Computed values

r2SCAN predicts that orthorhombic Na2 O4 Se1 (space group Fddd, no. 70) (absolute temperature 300 K) has a κL at 100 nm grain size of 1.7 W/m-K and a heat-capacity-weighted anharmonic phonon linewidth as a percentage of frequency of 4.8.